DFT results

| compound | symmetry | functional | remark | energy relative to the composition-weighted average of Nb3S2O2 and Ta3S2O2 in their Pm forms [meV atom⁻¹] |
|---|---|---|---|---|
| TaNb5S4O4 | Pm | DFT (PBEsol) | doubtful: the cell and its end members may not have kept one structure | -2.631 |